{"formula": "Sr₂AlNbO₆", "sg": "Fm3̄m", "xc": "DFT (r2SCAN)", "volume [Å³ per atom]": 12}